First-principles data

glassy InGaZnO₄, O atom (bonded to 1 In and 2 Ga; 3.67 Å from the defect) at an O vacancy (charge +2; the missing O was bonded to 1 In, 2 Ga and 1 Zn; nearest metals Ga at 2.3 Å, In at 2.4 Å, Ga at 2.5 Å, Ga at 2.8 Å and Zn at 2.9 Å) by HSE06 on r2SCAN geometries (remark: such values missed their lab check; a learned potential made the glass) → electric quadrupole coupling constant C_Q of the O-17 nucleus 6.21 MHz